Task: estimate the r²SCAN ΔSCF result for an O atom (neighbours Zn at 2.00 Å (which has 4 O), In at 2.02 Å (5 O), In at 2.11 Å (6 O); 2.62 Å from the defect) at an O vacancy holding two H (charge 0; as two H on metals; the missing O was bonded to 2 In and 1 Ga; nearest metals Ga at 1.9 Å, In at 2.0 Å, In at 2.5 Å, Zn at 3.1 Å and Ga at 3.4 Å) in a-InGaZnO4 obtained at a quenching rate of 3 K ps⁻¹ (remark: not checked against measurements; a learned potential made the glass).
Answer: XPS chemical shift ΔE_b of the O 1s level relative to its mean in the defect-free film -0.68 eV

Q: What does r²SCAN give for C on Si's site next to interstitial O in α-quartz SiO2 (space group P3221) (charge +1, C1 symmetry, local vibrational mode: the 2nd highest of 2)?
A: The fractional contribution of the defect's carbon atom to the kinetic energy of the mode is 0.68, the normalized kinetic energy distribution (KED) weight in the mode for a neighboring O atom 1.28 Å away from the defect's C is 0.16, the normalized kinetic energy distribution (KED) weight in the mode for a neighboring O atom 1.29 Å away from the defect's C is 0.10 and the polar angle θ of the displacement relative to c (defect C) is 60 degrees.

Q: What does r²SCAN+rVV10 give for one Kr atom in sp²-bonded amorphous BN (remark: not checked against measurements; the glass is a bond-switching model)?
A: The activation energy for permeation, from the gas phase to the top of the easiest path through the glass (median of 5 cells) is 4.69 eV, the E_perm incl. ZPE (top of easiest path through the glass vs. free gas, median of 5 cells) is 4.71 eV, the energy barrier for diffusion along the easiest path through the glass (highest point minus lowest-energy site, median of 5 supercells) is 4.96 eV and the ZPE-corrected diffusion barrier (highest point on the lowest-barrier path through the glass, relative to the most stable site, median of 5 cells) is 4.97 eV.

Q: What does RPBE//rev-vdW-DF2 give for NH2* ⟶ NH* + H* at the Si-terminated (011) facet of IrSi (lattice constants b < a < c)?
A: The E_a from the adsorbed reactant is 1.81 eV.

Q: What does transition-state theory on r²SCAN+rVV10 give for the etch step SF6(g) → 3 F (each on 1 Si) + SF3 (on 1 Si) (SF6 breaking its S-F bond) on bare Si(100), with buckled dimers (p(2×2)) (1.18 nm² cell) (remark: not checked against measurements)?
A: The log10 of the reaction rate per free site (s⁻¹) from the gas at 1 Torr and 25 °C is 0.1, the log10 of the reaction rate per free site (s⁻¹) from the gas at 1 Torr and 250 °C is 1.4, the log10 of the reaction rate per free site (s⁻¹) from the gas at 1 Torr and 600 °C is 2.3, the common logarithm of the elementary-step rate constant in s⁻¹ at 25 °C, referenced to the adsorbed state is 6.6, the common logarithm of the elementary-step rate constant in s⁻¹ at 250 °C, referenced to the adsorbed state is 9.3 and the common logarithm of the elementary-step rate constant in s⁻¹ at 600 °C, referenced to the adsorbed state is 10.8.

Q: What does ωB97X-D3(BJ) give for gaseous W(CO)2(NH3)⁻ (doublet, anion of: amminedicarbonyltungsten)?
A: The zero-point energy correction is 1.488 eV.

Task: estimate the r²SCAN+rVV10 result for a t-Hf0.5Zr0.5O2 (101) slab in vacuum (P42/nmc, 6 cation layers) (indexed on a 3.6 × 3.6 × 5.2 Å cell, Hf and Zr in alternate planes, bare, doped with 2 La for Hf and 1 O vacancy per 45 Å² cell, dopants in the middle layers) (remark: not checked against measurements; includes the doped film's leaving its phase).
Answer: La doping energy ΔE with uptake of La2O3 (hexagonal) and release of HfO2 (monoclinic) -0.346 eV per La and unsigned change in vacuum-level step relative to the undoped film 0.48 eV

Task: estimate the a collision-limit estimate on ωB97M(2)//PBE0-D3(BJ) result for the gas-phase reaction Mn(dmae)2 → Mn(dmae) + dmae (dmae: 2-dimethylaminoethoxo) (remark: not checked against measurements; the functionals disagree widely).
Answer: log10 of the upper-bound first-order rate constant (s⁻¹) in the high-pressure limit at 200 °C -26.2, log10 of the upper-bound first-order rate constant (s⁻¹) in the high-pressure limit at 300 °C -18.0 and log10 of the upper-bound first-order rate constant (s⁻¹) in the high-pressure limit at 400 °C -12.1

Q: What does optB88-vdW//r²SCAN+rVV10 give for the reaction MoO2Cl2 → MoO2Cl* + Cl* at a full inhibitor layer of methoxytrimethylsilane (bound by SiMe3(OMe) → SiC4H11O* + ½ H2; 2.6 per nm²), less one molecule per cell, on clean (110) surface of molybdenum (1.54 nm² cell) (remark: not checked against measurements)?
A: The reaction energy with the products still adsorbed, referenced to the separated reactants is -5.05 eV.

Q: What does r²SCAN ΔSCF on HSE06 geometries give for an O atom (bonded to 1 H at 0.97 Å and 2 Al at 1.86 Å; bonded to the added H; 3.1 Å into the amorphous Al2O3 from the interface) at interstitial H (charge +1; 4.0 Å into the amorphous Al2O3 from the interface) in a stack of a-Al2O3 on a-SiO2 (remark: atoms' shifts narrowly missed their lab check; one small model of the interface)?
A: The ΔE_B(O 1s) referenced to the average line position inside the a-Al2O3 layer without the defect is 3.00 eV.

Q: What does RPBE//rev-vdW-DF2 give for the surface step AlH3(N(CH3)3)* → AlH3* + N(CH3)3* on the Al/Co-terminated CoAl(110) surface (remark: this method puts whole depositions too far uphill)?
A: The ΔE_r (each adsorbed species calculated separately) is 0.38 eV.

Q: What does ωB97M-V//ωB97X-D3(BJ) give for the gas-phase dissociation LaCl2(OMe)⁺ → LaCl2 + OCH3⁺ (rearranged) (remark: not checked against measurements)?
A: The dissociation energy at 0 K is 2.82 eV.

Task: estimate the r²SCAN result for substitutional Fe on the Al sublattice at an anti-phase boundary on (112) in AlNi (space group Pm-3m, no. 221) (with a shift of 1/2[11-1]) (remark: this method probably overstates the magnetism).
Answer: magnetic moment of Fe at the site nearest the fault plane 2.82 Bohr magnetons and magnetic moment of Fe far from the fault 3.01 Bohr magnetons

Task: estimate the rev-vdW-DF2 result for an ordered monolayer of the amine C8H19N (R-NH2 → RNH2*, R = octyl) on pristine (0001) facet of Co (5.44 molecules per nm², 2 per cell) (remark: this kind of calculation missed its lab check; such tilts were far too large).
Answer: mean tilt angle θ of the tails relative to the surface normal 19 degrees

Q: What does r²SCAN + harmonic transition-state theory give for an O vacancy near the interface of Hf0.5Zr0.5O2 on SiO2 on Si(001) (0.9 Å into the amorphous SiO2 from interface 2, the first interface of SiO2 with Hf0.5Zr0.5O2, total charge +1, reaction: H in the O vacancy → the vacancy + H on a nearby anion) (remark: one path at one site in one model; only H's modes are counted, with one too many at the saddle; no tunnelling; not checked against measurements)?
A: The factor by which the forward reaction is faster with hydrogen than with deuterium at 125 °C is 0.7, the factor by which the forward reaction is faster with hydrogen than with deuterium at 400 °C is 0.8, the KIE (k_H/k_D) of the reverse reaction at 125 °C is 1.4 and the KIE (k_H/k_D) of the reverse reaction at 400 °C is 1.3.

Task: estimate the HSE06 on r²SCAN geometries result for an O atom (bonded to 3 In and 1 Zn; 3.44 Å from the defect) at an O vacancy (charge 0; the missing O was bonded to 2 In, 1 Ga and 1 Zn; nearest metals Zn at 1.4 Å, In at 2.3 Å, In at 2.4 Å, Ga at 2.4 Å and Zn at 3.5 Å) in a-In–Ga–Zn–O with cation ratio In:Ga:Zn = 2:1:1 (remark: such values missed their lab check; a learned potential made the glass; it may ionize in a larger cell).
Answer: ¹⁷O quadrupole coupling C_Q (eQV_zz/h) 2.21 MHz